compound  symmetry  system  functional  remark  result
molybdenum  Im-3m, no. 229  free-standing [110] NW (diameter 1.27 nm), 36 atoms/cell  r2SCAN  -  average relaxation-induced bond strain with respect to the ideal as-cut geometry -1.9 %; largest center-to-center distance between atoms across the nanowire 11.5 Å
chlorinated m-HfO2(-111), Cl areal density 9.2 × 10¹⁴ cm⁻²  -  reaction Hf(CH3CN)* + CH3CN(g) → Hf(CH3CN)2* at a top Hf atom (originally bonded to 4 O and 3 Cl), A = 1.31 nm² per surface cell  ωB97M-V//r2SCAN+rVV10  not checked against measurements; a state may be metastable; includes the strain of a crowded layer; may include a rearrangement of the surface  energy of reaction for ligand uptake -0.48 eV
cluster of 4 Nb atoms on a WSe2 monolayer  -  lowest-energy isomer identified, without surface reaction  PBEsol  the same calculation in r2SCAN+rVV10 missed its lab check  energy per atom to break the cluster up completely into isolated adatoms on the surface 2.48 eV; reaction energy for cluster(N) → cluster(N−1) + isolated adatom, all adsorbed 3.39 eV; E/atom above the bulk metal 2.97 eV; energy required to break up into separate 2- and 2-atom clusters on the surface 4.62 eV
fourth transition state in the aqueous cleavage of the Si-O bond of Si(NHSiH3)2(OH)-OSiH3 (a cluster model of silicon oxynitride) by acid hydrolysis with H3O⁺  -  3 further explicit waters, etchant at 1 mol/L, associative path; at this point: 2 H transfers  B3LYP-D4/C-PCM  -  Si–O_LG distance (LG: leaving group) 1.836 Å; absolute value of the imaginary frequency 520 cm⁻¹
P_Ru in RuAl(100) (Al-terminated, site depth 1.3 Å)  -  -  rev-vdW-DF2  run without spin, though it may be magnetic; metastable, as the impurity lies over 1 eV lower away from the site  P z-coordinate relative to the top atoms of the clean slab (positive towards vacuum) -1.66 Å; off-site relaxation distance of phosphorus 0.54 Å; distance between P and the closest Al atom 2.40 Å; distance between P and the closest Ru atom 2.48 Å; net charge on phosphorus (Bader partitioning) -1.23 e; maximum host-atom displacement Δr_max 0.29 Å
LaGaBi2  P6/mmm, no. 191  cell and coordinates from the r²SCAN meta-GGA  LAK + Boltzmann transport with a constant mean free path  not checked against measurements; without dispersion, so weakly bound layers or chains may lie too far apart  relative resistivity change in a transverse magnetic field (orbital effect, averaged over three axes, B times mean free path of 100 T nm) 9.7 %; relative resistivity change in a transverse magnetic field (orbital effect, averaged over three axes, B times mean free path of 1000 T nm) 180 %; three-axis-averaged longitudinal orbital magnetoresistance at Bλ = 100 T·nm 5.5 %; three-axis-averaged longitudinal orbital magnetoresistance at Bλ = 1000 T·nm 62 %
wurtzite AlN with Zn on 8.33% of the cation sites and Ti on 8.33% of the cation sites  -  (0001) film at 0% biaxial strain, one quasi-random Al40Zn4Ti4N48 cell  HSE06 on r2SCAN+rVV10 geometries  this method missed its lab check  calculated bandgap (counting any defect levels) 2.98 eV
ClF3 adsorbed on bare Co(0001)  -  coverage 1.19 per nm², reacted: split into Cl (on Co) and 3 × F (on Co), 3 Cl-F bonds opened  rev-vdW-DF2  the same calculation in r2SCAN+rVV10 missed its lab check  reactive adsorption energy from the gas (negative if exothermic) -9.43 eV
perovskite SrTiO3:Ca (4 Ca_Sr per 8 f.u.)  -  one quasi-random cell, (001) film clamped to the lattice of SrRuO3, space group Pm  r2SCAN+rVV10  not checked against measurements; for one orientation of the dopants  O weight at the valence band maximum (VBM) 0.98; Ti character of the CBM 0.92
CHF2CF2OCHCF3⁻ + H dissociation channel of electron attachment to an isolated CF3CH2OCF2CHF2 molecule  -  parent molecule: 1,1,2,2-tetrafluoroethyl 2,2,2-trifluoroethyl ether  r2SCAN-D4//ωB97X-D3(BJ)  not checked against measurements  thermochemical reaction threshold ΔE(0 K) 2.04 eV
Si(111) covered by 1 ML F (one per top Si atom)  -  etch step (*Si)SiF3 + F2(g) → *SiF + SiF4(g) (F2 breaking the last Si-Si back bond; once the site has reacted with 2 F2), A = 1.15 nm² per surface cell  r2SCAN+rVV10  an adsorbed atom starts beneath the surface; other bonds change too; the product probably lies well above its usual form  ZPE(separated products) − ZPE(separated reactants) 0.06 eV
amorphous Si3N4 with surface densities of 4.3 NH2 and 4.3 NH per nm²  -  reaction N-H* + Hf(NMe2)4 → N-Hf(NMe2)3* + HNMe2 (Hf(NMe2)4 = tetrakis(dimethylamido)hafnium) at a full inhibitor layer of benzotriazole (bound by benzotriazole + NH2* → C6H4N3* + NH3; 3.4 per nm²), less one molecule per cell,, slab cell with a surface area of 1.16 nm²  optB88-vdW//r2SCAN+rVV10  not checked against measurements; its edge-sharing tetrahedra may be unusually reactive; one patch of a glass that a learned potential made; the slab has a lower form  transition-state energy relative to the separated reactants 0.32 eV; activation barrier relative to the adsorbed state 1.70 eV; ETS(inhibited) − ETS(uninhibited), each at its best site 1.26 eV; reaction energy from the separated reactants to the adsorbed products 0.15 eV; E(separated products) − E(separated reactants) -0.21 eV